Computed values

Calculations on CsMnIO6 [P312] with r2SCAN meta-GGA yield a net spin moment of 0.00 μ_B/atom.

With r²SCAN+rVV10, we obtain for Tl₃CePu₂Te₆ [No. 12] an E_form of -1.11 eV/atom.

With r2SCAN meta-GGA, we obtain for the 193Ir Mössbauer spectrum of HfNb2Ir [F-43m] an Ir isomer shift relative to Ir metal of 1.32 mm/s and a quadrupole splitting ΔEQ of Ir of 0.00 mm/s.

With r2SCAN meta-GGA, we obtain for Fe5Rh6Zn [Immm] a Zn magnetic moment of -0.04 Bohr magnetons.

Calculations on NaAlF5 [C2/c] with r²SCAN shifted to the HSE06 gap yield a long-wavelength index of refraction of 2.29, a high-frequency dielectric constant of 5.24, a long-wavelength refractive-index anisotropy of 1.310, a birefringence at 589 nm of 1.128, a direct absorption onset at α = 1 μm⁻¹ of 0.85 eV and a theoretical offset of the absorption onset above the band gap of 0.14 eV.

With r²SCAN+rVV10, we obtain for C₁₅H₁₀CsNO₄ [No. 4] a shear modulus of elasticity of 6.1 GPa, a tensile modulus of 16.2 GPa, a negative ratio of transverse to axial strain of 0.34, a theoretical density of 2.13 g cm⁻³, a bulk modulus (K) of 15.2 GPa and an elastic anisotropy index Aᵁ of 3.4.

With r2SCAN meta-GGA, we obtain for Y3Al5S12 [Ia-3d] a C11 of 128 GPa, a C12 of 62.5 GPa and a C44 of 48.0 GPa.

Calculations on Y4PdPt3 [Pmm2] with r2SCAN meta-GGA yield an absorptive part of the interband relative permittivity at 0.5 eV of 29, an absorptive part of the interband relative permittivity at 0.75 eV of 32, an absorptive part of the interband relative permittivity at 1 eV of 22, an absorptive part of the interband relative permittivity at 1.25 eV of 20, an absorptive part of the interband relative permittivity at 1.5 eV of 16 and an absorptive part of the interband relative permittivity at 2 eV of 12.